Calculated properties

the RPA on a second structure type (on r²SCAN's orbitals) predicts that CaPo (space group Fm-3m) has a relative energy of the zinc-blende form by the RPA of 315 meV per atom and an absolute RPA energy difference from the zinc-blende form of 315 meV per atom.
the RPA on a second structure type (on r²SCAN's orbitals) gives rocksalt YAs (space group #225) a relative energy of the zinc-blende form by the RPA of 586 meV per atom and an absolute RPA energy difference from the zinc-blende form of 586 meV per atom.
the RPA on a second structure type (on r²SCAN's orbitals) gives LiI (space group #225) a relative energy of the zinc-blende form by the RPA of -12 meV per atom.